Calculated properties

## MgPbBi2 in #123
HSE06 results
density of states within about 0.2 eV of the Fermi level: 0.410 states/eV per atom
mean Fermi velocity: 9.835 10⁵ m/s

## Zr4Co4AlGa in C2/m
r2SCAN results
density of states within about 0.2 eV of the Fermi level: 0.898 states/eV per atom

## Hf3NbCN3 in #38, -0.5% biaxial strain parallel to (001)
vdW-DF-cx results
density of states within about 0.2 eV of the Fermi level: 0.294 states/eV per atom

## Ti3MoC3N in #160, -2.25% biaxial (10-10) strain at constant perpendicular cell length
r2SCAN results
density of states within about 0.2 eV of the Fermi level: 0.345 states/eV per atom
mean in-plane stress, positive in tension: -18.13 GPa

## NbMoCr2N2 in #99, -1% biaxial strain parallel to (001)
r2SCAN results
density of states within about 0.2 eV of the Fermi level: 0.373 states/eV per atom
energy relative to the unstrained cell: 5.375 meV/atom
mean in-plane stress, positive in tension: -8.095 GPa

## TaRh2B4 in #71
AM05 results
density of states within about 0.2 eV of the Fermi level: 0.212 states/eV per atom

## ordered Hf0.2Ti0.8N in #71
rev-vdW-DF2 results
density of states within about 0.2 eV of the Fermi level: 0.417 states/eV per atom

## TaMoRh8 in #65, +2% biaxial (001) strain at constant perpendicular cell length
r2SCAN results
density of states within about 0.2 eV of the Fermi level: 1.090 states/eV per atom
energy relative to the unstrained cell: 20.11 meV/atom
mean in-plane stress, positive in tension: 10.60 GPa

## NbW5Mo in Fmm2, -2% biaxial strain in the (010) plane
r2SCAN results
density of states within about 0.2 eV of the Fermi level: 0.397 states/eV per atom
mean in-plane stress, positive in tension: -11.29 GPa

## HfZrCo2Au2Zn2 in #115
r2SCAN results
density of states within about 0.2 eV of the Fermi level: 0.295 states/eV per atom
spin polarisation near the Fermi level: 35.63 %
largest spin moment on one atom: 1.721 μB

## ordered Mg0.625Hg0.375 in #65
PBEsol results
density of states within about 0.2 eV of the Fermi level: 0.331 states/eV per atom

## Cr2Ru in #227
AM05 results
density of states within about 0.2 eV of the Fermi level: 0.767 states/eV per atom

## CaScPb6 in #123, at the lattice parameters of CaScIn6
vdW-DF-C09 results
density of states within about 0.2 eV of the Fermi level: 0.507 states/eV per atom

## BaV2SnO6 in #123
WC results
density of states within about 0.2 eV of the Fermi level: 0.348 states/eV per atom
spin polarisation near the Fermi level: 16.30 %
largest spin moment on one atom: 0.375 μB

## Ir4CoAl5 in #123
mBEEF results
density of states within about 0.2 eV of the Fermi level: 0.184 states/eV per atom
spin polarisation near the Fermi level: 37.95 %
largest spin moment on one atom: 0.772 μB

## Mn2Ru4SiGe in #123
PBEsol results
density of states within about 0.2 eV of the Fermi level: 0.572 states/eV per atom
spin polarisation near the Fermi level: 94.24 %
shear modulus (Hill average): 129.3 GPa
Young's modulus (Hill average): 333.7 GPa
elastic constant C11: 453.2 GPa
elastic constant C12: 144.4 GPa

## MoAu2 in #63
revTPSS results
density of states within about 0.2 eV of the Fermi level: 0.869 states/eV per atom

## ZrS in #194
PBEsol results
density of states within about 0.2 eV of the Fermi level: 0.386 states/eV per atom
mean Fermi velocity: 4.029 10⁵ m/s
shear modulus (Hill average): 91.19 GPa
Young's modulus (Hill average): 228.4 GPa
energy relative to the P4/nmm structure: -127.1 meV/atom
Poisson's ratio (Hill average): 0.252

## TaRh in #221, at the lattice parameters of ScRh
LDA results
density of states within about 0.2 eV of the Fermi level: 1.405 states/eV per atom
mean Fermi velocity: 4.427 10⁵ m/s

## ordered Sn2.5Si0.5C2 in #160, 2 GPa
r2SCAN+rVV10 results
remark: doubtful: the k-mesh, or the interpolation on it, may be too coarse
density of states within about 0.2 eV of the Fermi level: 0.345 states/eV per atom

## Cu2Pt in #164
HSEsol results
density of states within about 0.2 eV of the Fermi level: 0.252 states/eV per atom
mean Fermi velocity: 11.30 10⁵ m/s

## HfZrNbN3 in P3m1
LDA results
density of states within about 0.2 eV of the Fermi level: 0.345 states/eV per atom

## SnSbSe2 in #11
HSE06 results
density of states within about 0.2 eV of the Fermi level: 0.145 states/eV per atom

## V2MoGe2 in #127, +2% biaxial (110) strain at constant perpendicular cell length
PBEsol results
density of states within about 0.2 eV of the Fermi level: 0.979 states/eV per atom
energy relative to the unstrained cell: 13.80 meV/atom
mean in-plane stress, positive in tension: 7.692 GPa

## Zr2CrWN4 in #12
LDA results
density of states within about 0.2 eV of the Fermi level: 0.308 states/eV per atom
spin polarisation near the Fermi level: 14.70 %
largest spin moment on one atom: 2.356 μB

## Li2AuSb in F-43m, +0.75% uniaxial strain along [110]
PBEsol results
density of states within about 0.2 eV of the Fermi level: 0.085 states/eV per atom
energy relative to the unstrained cell: 0.119 meV/atom
uniaxial stress, positive in tension: 0.381 GPa

## BaSrCo2O6 in #123, initial symmetry P4/m
PBEsol results
density of states within about 0.2 eV of the Fermi level: 0.697 states/eV per atom
spin polarisation near the Fermi level: -75.28 %
largest spin moment on one atom: 1.882 μB
energy relative to the P4/mmm structure: 0.00 meV/atom

## Hf6NiGa2 in #189
HSE06 results
density of states within about 0.2 eV of the Fermi level: 0.618 states/eV per atom

## In5N2Sb3 in #44
optB88-vdW results
density of states within about 0.2 eV of the Fermi level: 0.256 states/eV per atom

## Sc4As3S in #65, at the lattice parameters of Sc4P3S
HISS results
density of states within about 0.2 eV of the Fermi level: 0.165 states/eV per atom

## ordered BaSi0.25Ge0.75 in #8, uniaxial strain ε = -1.6% along [010]
rev-vdW-DF2 results
density of states within about 0.2 eV of the Fermi level: 0.354 states/eV per atom

## Pt3Au2Ga2 in #166
HISS results
density of states within about 0.2 eV of the Fermi level: 0.343 states/eV per atom
shear modulus (Hill average): 30.98 GPa
Young's modulus (Hill average): 87.37 GPa
Poisson's ratio (Hill average): 0.410
longitudinal speed of sound in a polycrystal: 3.543 km/s
transverse speed of sound in a polycrystal: 1.382 km/s